First-principles data

| Crystal | Space group | System | Theory | Calculated minimum direct band gap [eV] |
|---|---|---|---|---|
| B3 BeS | - | -2% biaxial strain in the (111) plane | HSE06 | 6.481 |
| tetragonal Si1 Te2 | I-42d | +1.6% uniaxial strain along [001], other dimensions held | r2SCAN | 1.774 |
| Cs4GaBr5 | I4 | - | rev-vdW-DF2 | 3.719 |
| rhombohedral Be3 S2 Se2 Zn1 | R3m | -4.5% biaxial strain in the (0001) plane | WC | 1.882 |